Calculated properties

hydroxylated α-cristobalite SiO2(101) with 4.9 single silanols per nm², reaction O-SiPh(OMe)2* + H2O → O-Si(OH)(OMe)2* + C6H6 (co-reactant's ligand exchange; following O-H* + SiPh(OMe)3 → O-SiPh(OMe)2* + MeOH; the grafted Si is bonded to one O of the surface), 1.63 nm² cell by ωB97M-V//r2SCAN+rVV10 with a CCSD(T) cluster correction (remark: r2SCAN+rVV10 missed its lab check on barriers) → Ea (relative to the adsorbed state) 2.42 eV, ETS relative to separated reactants 1.71 eV, reverse barrier from the adsorbed products 2.91 eV
mono-Cl-terminated Si(100)-(2×1) (one Cl bonded to each dimer atom), etch step Cl2(g) → Cl (held as an anion, near the surface but with no covalent bond to it) + Cl (on the site's own Si and its neighbour Si), with the surface's Si-Si (the named bond) parted (the first reaction of Cl2 near the Si-Si dimer bond of (*Ge)(*Si)(*SiCl)SiCl; Ge in place of one of the site's Si neighbours), 1.18 nm² cell by HSE06-D3(BJ)//r2SCAN+rVV10 with a ωB97M-V cluster correction (remark: r2SCAN+rVV10 missed its lab check on barriers; another bond may react more easily) → activation energy Ea, referenced to the adsorbed state 0.99 eV, transition state energy with respect to the separated reactants 0.81 eV, reverse reaction barrier 0.72 eV, overall barrier height, max(Ej − Ei) for state j after state i 0.99 eV